Computed values

r²SCAN molecular dynamics predicts that the recoil ejection of F from the surface of reconstructed variant of F-bearing amorphous HfO₂ (10.02 eV F recoil perpendicular to and away from the surface, site 1.66 Å below the outermost atom, 2 F–Hf surface bonds, cell area 1.19 nm², 0 K, one run) (remark: a learned potential made the glass) has a height gained by the fluorine atom after 5.45 fs of 0.54 Å, a height gained by the fluorine atom after 11.47 fs of 1.07 Å, a height gained by the fluorine atom after 17.28 fs of 1.51 Å, a height gained by the fluorine atom after 25.46 fs of 2.04 Å, a height gained by the fluorine atom after 34.97 fs of 2.57 Å and a height gained by the fluorine atom after 43.86 fs of 3.02 Å.